Computed values

We ran r2SCAN on VW3P8 (Cm) and found that its average partial charge on vanadium by Bader partitioning is 1.23 e, its average partial charge on tungsten by Bader partitioning is 1.05 e and its average partial charge on phosphorus by Bader partitioning is -0.55 e.
We ran r²SCAN+rVV10 on CsLiCeS3 (P2_1/m) and found that its atomic volume is 28.5 Å3/atom.
When C8H10CoN4O6S2 (P-1) is calculated with r²SCAN+rVV10, the O–H nearest-neighbor distance is 0.98 Å, the N–H nearest-neighbor distance is 1.03 Å, the C–H nearest-neighbor distance is 1.08 Å, the C–O nearest-neighbor distance is 1.27 Å, the C–N nearest-neighbor distance is 1.35 Å and the C–S nearest-neighbor distance is 1.69 Å.
We ran r2SCAN on Y2WO6 (P4_2/mnm) and found that its bulk modulus divided by modulus of rigidity is 2.42, its vl is 6.61 km/s, its transverse acoustic velocity is 3.41 km/s, its vm is 3.82 km/s, its TD is 477 K and its minimal lattice thermal conductivity (k_min) is 1.3 W/mK.
We ran r²SCAN+rVV10 on Cs2CoFeSe4 (Fddd) and found that its formation energy is -0.86 eV/atom.
We ran r2SCAN on ordered Mg1.5Zn4.5Ag (Immm) and found that its Ag 4d PDOS at EF (states/eV/Ag atom) is 0.043 and its Zn 3d PDOS at EF (states/eV/Zn atom) is 0.006.
When Sr2Rh4CuSn3 (P-4m2) is calculated with r2SCAN, the real part ε1 of the complex permittivity for 633 nm light is -3.2 and the absorptive part ε2 of the complex permittivity for 633 nm light is 17.
We ran r2SCAN on Y3ScS6 (R-3) and found that its hole effective mass in the ab plane is 1.1 m_0 and its c-axis hole effective mass is 1.4 m_0.